{"compound": "BiClF8", "space_group": "Cmcm", "method": "HSE06", "theoretical band gap [eV]": 4.23}
{"compound": "monoclinic LaP₅", "space_group": "P2₁/m", "method": "HSE06", "theoretical band gap [eV]": 0.45}
{"compound": "monoclinic PdSCl", "space_group": "C2/m", "method": "HSE06", "theoretical band gap [eV]": 1.63}
{"compound": "triclinic Cu₂Mg₂O₅", "space_group": "P1̄", "method": "r²SCAN+rVV10", "theoretical band gap [eV]": 0.88}
{"compound": "Ce3Ga5", "space_group": "Cmcm", "method": "PBE", "theoretical band gap [eV]": 0.00}
{"compound": "LiAlSeBr2", "space_group": "Cc", "method": "HSE06", "theoretical band gap [eV]": 4.60}
{"compound": "rhombohedral Na₂TiTeO₆", "space_group": "R3̄", "method": "r2SCAN", "theoretical band gap [eV]": 3.09}
{"compound": "rhombohedral Rb₂SrCr₂O₈", "space_group": "R3̄m", "method": "HSE06", "theoretical band gap [eV]": 4.37}
{"compound": "Ca2ZnMoO6", "space_group": "R3", "method": "r2SCAN", "theoretical band gap [eV]": 2.76}
{"compound": "triclinic BaAuF₇", "space_group": "P1̄", "method": "HSE06", "theoretical band gap [eV]": 3.16}
{"compound": "trigonal KCeIO₆", "space_group": "P312", "system": "no spin", "method": "r2SCAN", "theoretical band gap [eV]": 2.21}
{"compound": "monoclinic CuP₂O₆", "space_group": "C2/c", "method": "r2SCAN", "theoretical band gap [eV]": 2.22}
{"compound": "triclinic Na₃MgNbO₅", "space_group": "P1", "method": "HSE06", "theoretical band gap [eV]": 5.55}
{"compound": "HfTiN2Cl2", "space_group": "P21/m", "method": "DD-r²SCANH with spin-orbit coupling", "theoretical band gap [eV]": 2.87}
{"compound": "rhombohedral CsSnCl₃", "space_group": "R3m", "method": "r2SCAN", "theoretical band gap [eV]": 1.95, "experimental value": "CsSnCl3 (phase not stated): optical gap = 2.88 eV (optical transmission)"}
{"compound": "triclinic MnFe₂Cl₇", "space_group": "P1", "method": "r²SCAN+rVV10", "theoretical band gap [eV]": 0.00}